Formula  Space group  Method  net magnetic moment μ [μB/atom]
Sr2Pt7AlAs3  I-4m2  DFT-r2SCAN  0.00